Relaxed structures from a DFT study of Sn on Al's site at the threading edge (a-type) dislocation in AlN (P63mc)

They can include metastable forms and reference structures, such as a clean host or a free molecule. Learned potentials proposed many of the starting structures, and made any amorphous part.

The defect in the dipole's cell (Al339N340Sn, net moment 1 μB), relaxed in r2SCAN:
680
Lattice="26.4386 0 -0.0002 1.6211 26.9622 -0.0001 0 0 9.9566" pbc="T T T"
Al 21.032 19.085 0.009
Al 16.831 22.159 0.003
Al 18.723 24.679 -0.001
N 9.001 9.055 1.821
N 22.241 16.179 1.835
N 23.624 18.938 1.837
N 22.162 0.142 1.9
N 18.889 0.198 1.902
N 25.459 0.232 1.898
N 2.347 0.404 1.897
N 15.556 0.394 1.9
N 5.668 0.582 1.898
N 12.242 0.582 1.9
N 8.957 0.666 1.9
N 20.551 2.817 1.896
N 23.784 2.816 1.895
N 0.615 2.912 1.896
N 17.301 2.91 1.899
N 3.931 3.082 1.897
N 13.993 3.096 1.9
N 7.29 3.295 1.9
N 10.639 3.308 1.902
N 18.997 5.521 1.894
N 22.176 5.47 1.891
N 25.363 5.501 1.892
N 2.148 5.62 1.897
N 15.789 5.651 1.899
N 5.44 5.836 1.904
N 12.501 5.877 1.907
N 8.985 6.243 1.932
N 20.662 8.184 1.884
N 23.726 8.165 1.883
N 26.783 8.246 1.882
N 17.623 8.297 1.885
N 3.348 8.431 1.88
N 14.642 8.49 1.882
N 6.231 8.719 1.857
N 11.777 8.771 1.857
N 22.207 10.868 1.874
N 25.197 10.904 1.873
N 19.229 10.966 1.877
N 1.707 11.084 1.876
N 16.299 11.172 1.881
N 4.611 11.341 1.872
N 13.395 11.398 1.872
N 7.502 11.604 1.858
N 10.496 11.624 1.858
N 20.744 13.61 1.867
N 23.7 13.553 1.862
N 26.621 13.733 1.87
N 17.847 13.864 1.881
N 3.084 13.992 1.875
N 14.927 14.064 1.877
N 6.007 14.216 1.87
N 11.996 14.247 1.871
N 9 14.302 1.869
N 25.122 16.352 1.857
N 1.559 16.649 1.875
N 19.395 16.553 1.883
N 16.461 16.74 1.879
N 4.495 16.857 1.875
N 13.508 16.902 1.878
N 7.488 16.97 1.876
N 10.507 16.984 1.876
N 21.062 19.2 1.878
N 26.39 19.292 1.868
N 18.087 19.404 1.88
N 2.895 19.491 1.877
N 5.92 19.617 1.88
N 12.051 19.648 1.883
N 15.092 19.551 1.883
N 8.984 19.67 1.882
N 24.056 21.76 1.905
N 27.387 22.024 1.893
N 16.855 22.146 1.9
N 4.178 22.196 1.89
N 7.369 22.301 1.889
N 10.537 22.329 1.89
N 13.693 22.276 1.892
N 22.123 24.412 1.911
N 25.489 24.498 1.903
N 2.398 24.699 1.896
N 18.729 24.669 1.904
N 15.427 24.845 1.898
N 5.693 24.867 1.894
N 8.946 24.964 1.895
N 12.178 24.958 1.896
N 20.014 21.986 2.008
Al 18.912 2.01 2.476
Al 22.165 1.954 2.475
Al 25.435 2.033 2.475
Al 2.304 2.196 2.476
Al 15.609 2.19 2.477
Al 5.64 2.383 2.477
Al 12.283 2.388 2.477
Al 8.965 2.48 2.477
Al 20.576 4.618 2.477
Al 23.774 4.615 2.477
Al 0.559 4.705 2.478
Al 17.366 4.711 2.478
Al 3.831 4.868 2.481
Al 14.103 4.888 2.481
Al 7.183 5.081 2.503
Al 10.741 5.103 2.498
Al 19.106 7.318 2.481
Al 22.189 7.265 2.479
Al 25.281 7.296 2.48
Al 1.914 7.41 2.483
Al 16.058 7.446 2.484
Al 4.919 7.602 2.485
Al 13.077 7.642 2.486
Al 7.758 7.91 2.489
Al 10.269 7.946 2.496
Al 20.692 9.975 2.479
Al 23.713 9.953 2.478
Al 26.723 10.038 2.479
Al 17.703 10.094 2.481
Al 3.242 10.227 2.478
Al 14.767 10.292 2.479
Al 6.144 10.498 2.474
Al 11.87 10.543 2.475
Al 9.005 10.754 2.473
Al 22.209 12.644 2.475
Al 25.205 12.682 2.475
Al 19.232 12.752 2.478
Al 1.706 12.876 2.475
Al 16.323 12.975 2.478
Al 4.612 13.13 2.475
Al 13.407 13.185 2.477
Al 7.523 13.355 2.478
Al 10.486 13.373 2.478
Al 23.721 15.307 2.47
Al 20.729 15.377 2.475
Al 26.638 15.514 2.472
Al 17.865 15.669 2.478
Al 3.089 15.786 2.475
Al 14.938 15.857 2.477
Al 6.02 15.99 2.478
Al 11.988 16.021 2.478
Al 9.001 16.071 2.478
Al 22.252 17.891 2.455
Al 25.097 18.117 2.462
Al 1.486 18.444 2.474
Al 19.51 18.377 2.476
Al 16.545 18.535 2.477
Al 4.441 18.642 2.476
Al 7.465 18.75 2.476
Al 13.546 18.686 2.477
Al 10.511 18.764 2.477
Al 22.684 20.451 2.456
Al 25.851 21.023 2.459
Al 18.398 21.177 2.478
Al 2.624 21.261 2.467
Al 15.235 21.337 2.471
Al 5.804 21.397 2.472
Al 12.1 21.433 2.475
Al 8.96 21.455 2.474
Al 23.843 23.572 2.468
Al 20.352 23.721 2.485
Al 27.221 23.803 2.47
Al 17.028 23.933 2.47
Al 4.086 23.98 2.471
Al 7.34 24.09 2.473
Al 10.558 24.119 2.474
Al 13.773 24.066 2.474
Al 22.139 26.255 2.473
Al 25.449 26.309 2.472
Al 2.342 26.488 2.474
Al 18.799 26.459 2.47
Al 15.481 26.641 2.475
Al 5.662 26.659 2.473
Al 8.947 26.763 2.474
Al 12.203 26.758 2.475
N 7.725 7.825 4.343
N 10.298 7.847 4.345
N 9.007 10.723 4.33
N 23.729 15.283 4.344
N 22.236 17.844 4.314
N 25.093 18.094 4.33
N 18.91 2.031 4.388
N 22.165 1.973 4.386
N 25.437 2.058 4.385
N 2.307 2.225 4.386
N 15.608 2.217 4.388
N 5.645 2.411 4.391
N 12.28 2.413 4.392
N 8.966 2.503 4.392
N 20.577 4.629 4.381
N 23.774 4.628 4.381
N 0.557 4.723 4.382
N 17.37 4.724 4.384
N 3.828 4.891 4.386
N 14.108 4.907 4.388
N 7.203 5.116 4.393
N 10.731 5.132 4.395
N 19.112 7.314 4.373
N 22.189 7.266 4.373
N 25.277 7.296 4.372
N 1.902 7.404 4.37
N 16.073 7.434 4.372
N 4.889 7.579 4.363
N 13.111 7.614 4.365
N 23.714 9.945 4.366
N 20.689 9.964 4.367
N 26.729 10.024 4.366
N 17.697 10.077 4.368
N 3.25 10.208 4.365
N 14.764 10.27 4.368
N 6.15 10.469 4.355
N 11.867 10.512 4.355
N 22.206 12.63 4.359
N 19.216 12.729 4.363
N 25.217 12.664 4.358
N 1.723 12.855 4.363
N 16.311 12.953 4.369
N 4.628 13.107 4.362
N 13.395 13.163 4.364
N 7.534 13.335 4.353
N 10.48 13.353 4.353
N 20.711 15.347 4.352
N 26.652 15.495 4.356
N 17.856 15.648 4.369
N 3.102 15.765 4.364
N 14.928 15.838 4.368
N 6.03 15.975 4.362
N 11.981 16.007 4.364
N 9.002 16.06 4.362
N 1.48 18.425 4.364
N 19.503 18.35 4.369
N 16.546 18.522 4.371
N 4.44 18.632 4.369
N 7.464 18.746 4.37
N 13.545 18.678 4.372
N 10.511 18.759 4.371
N 22.648 20.523 4.383
N 25.826 21.032 4.387
N 18.383 21.175 4.391
N 2.612 21.268 4.382
N 15.238 21.339 4.379
N 5.799 21.406 4.379
N 12.102 21.438 4.379
N 8.959 21.462 4.378
N 23.835 23.597 4.395
N 20.354 23.765 4.407
N 27.216 23.828 4.386
N 4.085 24.002 4.384
N 17.028 23.956 4.39
N 7.341 24.108 4.383
N 10.56 24.135 4.383
N 13.775 24.081 4.386
N 22.135 26.275 4.394
N 25.449 26.336 4.389
N 2.344 26.519 4.386
N 18.796 26.494 4.386
N 5.665 26.687 4.386
N 15.479 26.668 4.389
N 8.95 26.785 4.387
N 12.203 26.779 4.388
Al 5.429 5.845 4.941
Al 12.517 5.885 4.94
Al 8.994 6.301 4.862
Al 9.003 8.997 4.943
Al 23.582 18.906 4.938
Al 24.043 21.766 4.949
Al 18.885 0.227 4.964
Al 22.163 0.167 4.962
Al 25.462 0.261 4.962
Al 2.349 0.434 4.963
Al 15.551 0.426 4.967
Al 5.67 0.607 4.962
Al 12.239 0.606 4.964
Al 8.957 0.686 4.962
Al 20.551 2.837 4.963
Al 23.786 2.837 4.962
Al 0.616 2.938 4.962
Al 17.3 2.934 4.962
Al 3.931 3.109 4.96
Al 13.993 3.122 4.961
Al 7.291 3.323 4.954
Al 10.639 3.333 4.955
Al 19.002 5.53 4.962
Al 22.177 5.481 4.963
Al 25.36 5.514 4.961
Al 2.139 5.633 4.957
Al 15.8 5.661 4.957
Al 20.663 8.182 4.966
Al 23.726 8.164 4.965
Al 26.781 8.242 4.965
Al 17.626 8.289 4.966
Al 3.343 8.418 4.965
Al 14.65 8.473 4.966
Al 6.235 8.687 4.956
Al 11.773 8.732 4.957
Al 22.206 10.858 4.967
Al 25.204 10.894 4.967
Al 19.221 10.951 4.968
Al 1.718 11.068 4.965
Al 16.29 11.152 4.966
Al 4.625 11.318 4.963
Al 13.385 11.374 4.965
Al 7.516 11.576 4.962
Al 10.487 11.594 4.962
Al 23.707 13.537 4.966
Al 20.734 13.591 4.968
Al 26.636 13.716 4.964
Al 17.835 13.841 4.965
Al 3.101 13.97 4.964
Al 14.914 14.042 4.967
Al 6.023 14.196 4.965
Al 11.984 14.227 4.966
Al 9.002 14.286 4.964
Al 22.238 16.157 4.963
Al 25.125 16.335 4.961
Al 19.393 16.524 4.962
Al 1.568 16.627 4.963
Al 16.455 16.721 4.969
Al 4.504 16.841 4.967
Al 13.501 16.885 4.969
Al 7.492 16.959 4.967
Al 10.505 16.972 4.967
Al 21.095 19.117 4.994
Al 26.359 19.265 4.968
Al 18.1 19.378 4.979
Al 2.88 19.478 4.97
Al 15.096 19.541 4.972
Al 5.914 19.612 4.969
Al 12.051 19.643 4.969
Al 8.982 19.668 4.968
Al 27.375 22.035 4.962
Al 4.172 22.209 4.966
Al 16.839 22.163 4.972
Al 7.367 22.312 4.966
Al 10.537 22.337 4.967
Al 13.695 22.282 4.969
Al 22.132 24.445 4.968
Al 25.49 24.525 4.962
Al 2.397 24.726 4.964
Al 18.706 24.719 4.978
Al 5.694 24.889 4.965
Al 15.423 24.869 4.969
Al 8.947 24.981 4.965
Al 12.178 24.974 4.966
Al 19.867 22.099 5.066
N 6.231 8.719 6.835
N 11.777 8.771 6.835
N 9.001 9.055 6.8
N 4.611 11.341 6.85
N 7.502 11.604 6.836
N 10.496 11.624 6.836
N 20.744 13.611 6.845
N 23.7 13.554 6.841
N 26.622 13.733 6.848
N 6.007 14.216 6.849
N 11.996 14.247 6.85
N 9 14.302 6.847
N 22.241 16.183 6.819
N 25.124 16.352 6.836
N 23.63 18.926 6.793
N 26.39 19.292 6.849
N 18.078 19.392 6.85
N 22.162 0.142 6.877
N 18.887 0.197 6.882
N 25.459 0.232 6.876
N 2.347 0.404 6.875
N 15.555 0.397 6.879
N 5.668 0.582 6.876
N 12.241 0.583 6.879
N 8.957 0.667 6.879
N 20.551 2.817 6.874
N 23.784 2.816 6.873
N 0.615 2.912 6.874
N 17.301 2.91 6.877
N 3.931 3.082 6.876
N 13.992 3.097 6.878
N 7.29 3.295 6.879
N 10.639 3.309 6.88
N 18.997 5.521 6.872
N 22.176 5.47 6.87
N 25.363 5.501 6.87
N 2.148 5.62 6.875
N 15.789 5.651 6.878
N 5.44 5.836 6.883
N 12.501 5.878 6.886
N 8.985 6.243 6.911
N 20.662 8.184 6.862
N 23.726 8.165 6.861
N 26.783 8.246 6.861
N 17.623 8.297 6.863
N 3.348 8.431 6.858
N 14.642 8.49 6.86
N 22.207 10.868 6.853
N 25.197 10.905 6.852
N 19.23 10.966 6.855
N 1.707 11.084 6.854
N 16.299 11.172 6.858
N 13.395 11.397 6.851
N 17.847 13.864 6.857
N 3.084 13.992 6.853
N 14.927 14.063 6.855
N 1.56 16.649 6.853
N 19.396 16.554 6.855
N 16.459 16.738 6.856
N 4.495 16.857 6.854
N 13.508 16.901 6.856
N 7.488 16.97 6.854
N 10.507 16.983 6.855
N 21.061 19.22 6.865
N 2.895 19.491 6.855
N 5.92 19.617 6.858
N 12.049 19.648 6.861
N 15.089 19.552 6.862
N 8.983 19.67 6.86
N 24.07 21.765 6.863
N 19.957 22.005 6.86
N 27.391 22.025 6.866
N 4.179 22.197 6.867
N 16.832 22.153 6.861
N 7.369 22.302 6.867
N 10.535 22.329 6.867
N 13.689 22.276 6.868
N 22.128 24.411 6.885
N 25.491 24.499 6.88
N 2.399 24.7 6.873
N 18.715 24.682 6.882
N 15.424 24.848 6.877
N 5.693 24.867 6.872
N 8.946 24.964 6.873
N 12.177 24.958 6.874
Al 23.721 15.309 7.449
Al 22.248 17.901 7.429
Al 25.097 18.116 7.445
Al 19.505 18.378 7.448
Al 22.736 20.452 7.411
Al 25.86 21.028 7.433
Al 18.369 21.172 7.415
Al 2.626 21.262 7.444
Al 5.804 21.398 7.449
Al 23.849 23.572 7.442
Al 20.349 23.717 7.417
Al 27.223 23.804 7.446
Al 4.087 23.98 7.449
Al 22.14 26.254 7.448
Al 25.45 26.31 7.449
Al 18.912 2.01 7.454
Al 22.165 1.954 7.453
Al 25.435 2.033 7.453
Al 2.305 2.196 7.454
Al 15.609 2.191 7.456
Al 5.64 2.383 7.455
Al 12.283 2.388 7.455
Al 8.965 2.48 7.455
Al 20.575 4.618 7.456
Al 23.774 4.615 7.455
Al 0.559 4.705 7.456
Al 17.367 4.711 7.457
Al 3.831 4.868 7.459
Al 14.103 4.888 7.46
Al 7.183 5.081 7.481
Al 10.741 5.104 7.476
Al 19.106 7.318 7.459
Al 22.189 7.266 7.458
Al 25.28 7.296 7.458
Al 1.914 7.41 7.461
Al 16.058 7.446 7.462
Al 4.919 7.602 7.463
Al 13.077 7.642 7.464
Al 7.758 7.91 7.467
Al 10.269 7.946 7.474
Al 20.692 9.975 7.457
Al 23.712 9.954 7.456
Al 26.723 10.038 7.457
Al 17.703 10.095 7.459
Al 3.243 10.227 7.456
Al 14.767 10.292 7.457
Al 6.144 10.497 7.452
Al 11.87 10.542 7.454
Al 9.005 10.754 7.451
Al 22.209 12.645 7.453
Al 25.205 12.682 7.454
Al 19.232 12.752 7.456
Al 1.706 12.876 7.454
Al 16.323 12.975 7.455
Al 4.612 13.13 7.453
Al 13.406 13.184 7.455
Al 7.523 13.355 7.456
Al 10.486 13.373 7.456
Al 20.728 15.378 7.452
Al 26.639 15.514 7.451
Al 17.865 15.67 7.453
Al 3.089 15.785 7.453
Al 14.936 15.855 7.455
Al 6.02 15.99 7.456
Al 11.987 16.021 7.457
Al 9.001 16.071 7.456
Al 1.487 18.443 7.453
Al 16.539 18.53 7.454
Al 4.442 18.642 7.454
Al 7.465 18.75 7.454
Al 13.543 18.686 7.456
Al 10.51 18.764 7.455
Al 15.228 21.338 7.454
Al 12.097 21.433 7.453
Al 8.959 21.455 7.452
Al 17.022 23.932 7.45
Al 7.34 24.09 7.451
Al 10.557 24.12 7.453
Al 13.771 24.066 7.452
Al 2.343 26.489 7.451
Al 18.796 26.461 7.459
Al 15.48 26.643 7.454
Al 5.662 26.659 7.451
Al 8.947 26.763 7.452
Al 12.202 26.758 7.453
N 25.277 7.297 9.35
N 1.902 7.405 9.348
N 16.073 7.434 9.35
N 4.889 7.579 9.342
N 13.11 7.613 9.343
N 7.724 7.825 9.321
N 10.298 7.846 9.323
N 23.714 9.945 9.344
N 20.689 9.964 9.345
N 26.729 10.025 9.344
N 17.697 10.075 9.347
N 3.249 10.208 9.344
N 14.763 10.268 9.346
N 6.15 10.47 9.334
N 11.867 10.511 9.333
N 9.007 10.723 9.308
N 22.206 12.63 9.337
N 19.216 12.728 9.341
N 25.216 12.667 9.337
N 1.722 12.856 9.342
N 16.307 12.948 9.346
N 4.628 13.107 9.341
N 13.392 13.16 9.342
N 7.533 13.335 9.331
N 10.479 13.352 9.331
N 20.708 15.346 9.33
N 23.725 15.29 9.322
N 26.651 15.496 9.335
N 17.844 15.634 9.345
N 3.102 15.765 9.343
N 14.92 15.831 9.346
N 6.029 15.975 9.341
N 11.978 16.005 9.342
N 9.001 16.059 9.34
N 22.225 17.864 9.292
N 25.086 18.098 9.315
N 19.459 18.308 9.342
N 1.481 18.424 9.342
N 16.517 18.502 9.349
N 4.44 18.632 9.347
N 7.464 18.745 9.348
N 10.507 18.759 9.349
N 22.801 20.547 9.316
N 18.261 21.125 9.316
N 20.396 23.799 9.344
N 18.909 2.029 9.366
N 22.167 1.977 9.364
N 25.438 2.06 9.363
N 2.307 2.226 9.364
N 15.61 2.212 9.367
N 5.645 2.411 9.369
N 12.28 2.412 9.371
N 8.966 2.503 9.37
N 20.577 4.629 9.36
N 23.775 4.63 9.359
N 0.557 4.724 9.36
N 17.37 4.723 9.362
N 3.828 4.891 9.364
N 14.109 4.905 9.367
N 7.203 5.117 9.372
N 10.731 5.131 9.374
N 19.112 7.314 9.351
N 22.189 7.266 9.351
N 13.536 18.676 9.35
N 25.862 21.044 9.365
N 2.621 21.269 9.36
N 15.221 21.34 9.363
N 5.801 21.406 9.357
N 12.096 21.438 9.358
N 8.958 21.462 9.356
N 23.854 23.606 9.375
N 27.223 23.832 9.365
N 17.028 23.949 9.371
N 4.087 24.003 9.362
N 7.341 24.109 9.361
N 10.559 24.135 9.362
N 13.774 24.082 9.365
N 22.144 26.286 9.37
N 25.453 26.342 9.367
N 2.346 26.522 9.364
N 18.801 26.475 9.372
N 5.666 26.688 9.365
N 15.48 26.666 9.368
N 8.95 26.786 9.365
N 12.202 26.779 9.366
Al 8.993 6.301 9.841
Al 18.885 0.224 9.942
Al 22.169 0.174 9.94
Al 25.465 0.264 9.94
Al 2.351 0.436 9.942
Al 15.555 0.417 9.944
Al 5.671 0.607 9.941
Al 12.24 0.605 9.942
Al 8.958 0.686 9.94
Al 20.551 2.836 9.941
Al 23.787 2.839 9.941
Al 0.617 2.939 9.94
Al 17.3 2.933 9.941
Al 3.931 3.11 9.939
Al 13.994 3.119 9.939
Al 7.291 3.323 9.932
Al 10.639 3.332 9.933
Al 19.002 5.53 9.94
Al 22.177 5.481 9.941
Al 25.36 5.515 9.94
Al 2.139 5.634 9.936
Al 15.8 5.66 9.936
Al 5.43 5.846 9.92
Al 12.517 5.884 9.918
Al 20.663 8.181 9.944
Al 23.726 8.165 9.943
Al 26.781 8.243 9.943
Al 17.626 8.288 9.945
Al 3.343 8.418 9.943
Al 14.649 8.471 9.944
Al 6.235 8.687 9.934
Al 11.773 8.731 9.936
Al 9.003 8.996 9.921
Al 19.221 10.95 9.946
Al 22.206 10.859 9.945
Al 25.203 10.895 9.945
Al 1.718 11.068 9.944
Al 16.289 11.149 9.944
Al 4.624 11.319 9.941
Al 13.384 11.372 9.943
Al 7.516 11.575 9.94
Al 10.487 11.594 9.941
Al 23.705 13.541 9.944
Al 20.733 13.59 9.946
Al 26.635 13.717 9.942
Al 17.83 13.834 9.943
Al 3.101 13.97 9.942
Al 14.911 14.038 9.945
Al 6.022 14.196 9.943
Al 11.983 14.226 9.944
Al 9.001 14.286 9.942
Al 22.232 16.166 9.936
Al 25.124 16.338 9.939
Al 19.377 16.504 9.944
Al 1.568 16.627 9.942
Al 16.446 16.709 9.947
Al 4.503 16.84 9.945
Al 13.498 16.884 9.947
Al 7.491 16.959 9.945
Al 10.503 16.972 9.946
Al 23.576 18.917 9.932
Al 26.361 19.269 9.943
Al 2.881 19.479 9.948
Al 15.084 19.54 9.949
Al 5.914 19.612 9.947
Al 12.046 19.643 9.948
Al 8.98 19.668 9.947
Sn 20.212 21.778 9.935
Al 24.107 21.778 9.938
Al 27.392 22.04 9.944
Al 4.176 22.21 9.945
Al 7.367 22.312 9.945
Al 10.535 22.337 9.946
Al 13.688 22.283 9.948
Al 22.157 24.467 9.944
Al 25.5 24.534 9.941
Al 2.401 24.729 9.943
Al 5.695 24.89 9.943
Al 15.425 24.867 9.946
Al 8.947 24.982 9.943
Al 12.177 24.975 9.944
Al 18.063 19.353 9.952
